Ba2FeSnO6 in P4/mmm, uniaxial strain ∥ [001]: -2.25%, transverse dimensions constant; DFT (PBEsol); average nearest-neighbor distance ⟨d_NN⟩: 2.110 Å; shortest Sn–neighbor distance in the first coordination shell: 2.026 Å; longest Sn bond length in the first coordination shell: 2.068 Å
FeRhNi2 in R-3m; DFT (PBEsol) (remark: doubtful); average nearest-neighbor distance ⟨d_NN⟩: 2.491 Å; lattice parameter c: 24.62 Å; average distance from the Rh site to its 12 nearest neighbors: 2.571 Å
ScBiSb2Se6, sheet; r2SCAN meta-GGA; average nearest-neighbor distance ⟨d_NN⟩: 2.726 Å; distance between the outermost atomic planes: 6.804 Å; lattice parameter along the a axis: 4.006 Å; lattice parameter b: 7.121 Å; avg. 1NN shell distance (Se site): 2.891 Å
Cs2AuGaCl6 in Fm-3m, on the lattice of Rb2AuGaCl6; DFT (PBEsol); average nearest-neighbor distance ⟨d_NN⟩: 2.650 Å; average distance from the Cs site to its 12 nearest neighbors: 3.555 Å
KCdI3 in Pm-3m, at the lattice parameters of KGeI3; r2SCAN meta-GGA; average nearest-neighbor distance ⟨d_NN⟩: 3.178 Å; average distance from the Cd site to its 6 nearest neighbors: 2.935 Å
molybdenum dioxide, ultrathin sheet, strained +1% along both in-plane axes; DFT (PBEsol); average nearest-neighbor distance ⟨d_NN⟩: 2.030 Å; distance between the outermost atomic planes: 2.420 Å; shortest O–neighbor distance in the first coordination shell: 2.030 Å; longest O bond length in the first coordination shell: 2.030 Å
Ga4Se3Te3, ultrathin sheet; r2SCAN meta-GGA; average nearest-neighbor distance ⟨d_NN⟩: 2.517 Å; distance between the outermost atomic planes: 7.977 Å; lattice parameter along the a axis: 3.906 Å; lattice parameter b: 6.790 Å; average distance from the Ga site to its 6 nearest neighbors: 2.798 Å
HfZr2TiN4 in Pmm2, +3% (001) biaxial strain, out-of-plane dimension fixed; r2SCAN meta-GGA; average nearest-neighbor distance ⟨d_NN⟩: 2.252 Å; shortest Ti–neighbor distance in the first coordination shell: 2.219 Å; longest Ti bond length in the first coordination shell: 2.320 Å
Sc2YN3 in P-3m1, at the lattice parameters of Sc2InN3; DFT (PBE); average nearest-neighbor distance ⟨d_NN⟩: 2.277 Å; average distance from the Y site to its 6 nearest neighbors: 2.355 Å
SnPtS4 in P-3m1, +2.25% (0001) biaxial strain, out-of-plane dimension fixed; PBE+D3(BJ); average nearest-neighbor distance ⟨d_NN⟩: 2.509 Å; shortest Sn–neighbor distance in the first coordination shell: 2.592 Å; longest Sn bond length in the first coordination shell: 2.592 Å
TaNbP2 in C2, +1% (010) biaxial strain, out-of-plane dimension fixed; DFT (PBE); average nearest-neighbor distance ⟨d_NN⟩: 2.550 Å; shortest Nb–neighbor distance in the first coordination shell: 2.550 Å; longest Nb bond length in the first coordination shell: 2.569 Å
Sr2HfTiO6 in Amm2, sheared by +4.5% between the [001] and [100] axes; r2SCAN meta-GGA; average nearest-neighbor distance ⟨d_NN⟩: 2.087 Å; shortest Hf–neighbor distance in the first coordination shell: 2.009 Å; longest Hf bond length in the first coordination shell: 2.090 Å
Pt3Zn3As2 in Pmm2, at the lattice parameters of Pt3Zn3Sb2; DFT (PBEsol); average nearest-neighbor distance ⟨d_NN⟩: 2.604 Å; average distance from the As site to its 12 nearest neighbors: 2.916 Å
Ga5Sb4Bi in I-4m2, at the lattice parameters of In5Sb4Bi; DFT (PBE); average nearest-neighbor distance ⟨d_NN⟩: 2.885 Å; average distance from the Ga site to its 4 nearest neighbors: 2.892 Å
Ga2SbAs in P-4m2, +3% (100) biaxial strain, out-of-plane dimension fixed; DFT-LDA; average nearest-neighbor distance ⟨d_NN⟩: 2.561 Å; shortest As–neighbor distance in the first coordination shell: 2.507 Å; longest As bond length in the first coordination shell: 2.539 Å
NiSbS3, ultrathin sheet; DFT (PBE); average nearest-neighbor distance ⟨d_NN⟩: 2.361 Å; distance between the outermost atomic planes: 2.884 Å; lattice parameter along the a axis: 6.326 Å; average distance from the Sb site to its 4 nearest neighbors: 2.702 Å
ZrSiC2 in R3m, uniaxial strain ∥ [0001]: +2.25%, transverse dimensions constant; r2SCAN meta-GGA; average nearest-neighbor distance ⟨d_NN⟩: 1.994 Å; shortest Zr–neighbor distance in the first coordination shell: 2.130 Å; longest Zr bond length in the first coordination shell: 2.303 Å
W2MoN3 in R3, +1.6% (0001) biaxial strain, out-of-plane dimension fixed; DFT (PBEsol); average nearest-neighbor distance ⟨d_NN⟩: 1.995 Å; shortest W–neighbor distance in the first coordination shell: 1.989 Å; longest W bond length in the first coordination shell: 2.081 Å
GaAl3N4 in P-43m, +2% (001) biaxial strain, out-of-plane dimension fixed; DFT (PBE); average nearest-neighbor distance ⟨d_NN⟩: 1.940 Å; shortest N–neighbor distance in the first coordination shell: 1.932 Å; longest N bond length in the first coordination shell: 1.995 Å
Mg2HgSeTe2 in I-4m2, +3.6% (001) biaxial strain, out-of-plane dimension fixed; DFT (PBEsol); average nearest-neighbor distance ⟨d_NN⟩: 2.766 Å; shortest Hg–neighbor distance in the first coordination shell: 2.868 Å; longest Hg bond length in the first coordination shell: 2.868 Å
PbGeS2Se2, ultrathin sheet, strained +1.6% along both in-plane axes; DFT (PBE); average nearest-neighbor distance ⟨d_NN⟩: 2.575 Å; distance between the outermost atomic planes: 3.310 Å; shortest Se–neighbor distance in the first coordination shell: 2.587 Å; longest Se bond length in the first coordination shell: 2.830 Å
aluminum tantalate in P-4m2, at the lattice parameters of ScTaO4; DFT (PBEsol); average nearest-neighbor distance ⟨d_NN⟩: 1.943 Å; average distance from the Al site to its 4 nearest neighbors: 1.949 Å
PdP2 in C2/c, +1.5% biaxial strain in the (001) plane, other dimensions held; DFT (PBEsol); average nearest-neighbor distance ⟨d_NN⟩: 2.267 Å; shortest Pd–neighbor distance in the first coordination shell: 2.350 Å; longest Pd bond length in the first coordination shell: 2.356 Å
bismuth vanadate in Cmmm, at the lattice parameters of InVO4; DFT (PBEsol); average nearest-neighbor distance ⟨d_NN⟩: 1.877 Å; average distance from the Bi site to its 6 nearest neighbors: 2.170 Å
Al2ZrO5 in Cmcm, sheared by +1.12% between the [100] and [001] axes; r2SCAN meta-GGA; average nearest-neighbor distance ⟨d_NN⟩: 1.882 Å; shortest Zr–neighbor distance in the first coordination shell: 2.000 Å; longest Zr bond length in the first coordination shell: 2.275 Å
CsBaInP2 in P-4m2, at the lattice parameters of RbBaInP2; DFT (PBEsol); average nearest-neighbor distance ⟨d_NN⟩: 3.035 Å; average distance from the Cs site to its 6 nearest neighbors: 3.581 Å
Ta2NbW2C5 in R-3m, +3% (0001) biaxial strain, out-of-plane dimension fixed; DFT (PBEsol); average nearest-neighbor distance ⟨d_NN⟩: 2.232 Å; shortest C–neighbor distance in the first coordination shell: 2.199 Å; longest C bond length in the first coordination shell: 2.276 Å
β-titanium trichloride, at the lattice parameters of ZrCl3; PBE+D3(BJ); average nearest-neighbor distance ⟨d_NN⟩: 2.425 Å; average distance from the Ti site to its 6 nearest neighbors: 2.425 Å
TiSeTe, sheet, on the lattice of HfSeTe; DFT (PBE); average nearest-neighbor distance ⟨d_NN⟩: 2.670 Å; distance between the outermost atomic planes: 3.074 Å; average distance from the Ti site to its 6 nearest neighbors: 2.716 Å
WGeSiO6 in P2, +3% uniaxial strain along [001], other dimensions held; DFT (PBE); average nearest-neighbor distance ⟨d_NN⟩: 1.713 Å; shortest Si–neighbor distance in the first coordination shell: 1.644 Å; longest Si bond length in the first coordination shell: 1.648 Å
GaIn2N3 in P3m1, at the lattice parameters of GaSc2N3; DFT (PBE); average nearest-neighbor distance ⟨d_NN⟩: 2.022 Å; average distance from the In site to its 4 nearest neighbors: 2.102 Å
CuFeSe2 in P-42m, +3% biaxial strain in the (001) plane, other dimensions held; DFT (PBEsol); average nearest-neighbor distance ⟨d_NN⟩: 2.389 Å; shortest Cu–neighbor distance in the first coordination shell: 2.428 Å; longest Cu bond length in the first coordination shell: 2.753 Å